DFT results

MgB2GeO6 (space group R-3, rhombohedral), (11-20) biaxial strain, ε = +1.5% / HSE06 / calculated smallest valence-to-conduction band gap at the same k-point: 6.498 eV
GaVO4 (space group P2/c), on the lattice of GaTaO4 / r2SCAN / calculated smallest valence-to-conduction band gap at the same k-point: 1.759 eV
La2O3 (space group Pnma) / TASK / calculated smallest valence-to-conduction band gap at the same k-point: 4.014 eV [measured: La2O3 (C-form, Ia-3): optical gap 5.6 eV (film, onset of strong absorption, UV absorption edge)]
AgBa2As (space group R-3m, rhombohedral), fixed Ba2AgP cell / B1WC / calculated smallest valence-to-conduction band gap at the same k-point: 1.273 eV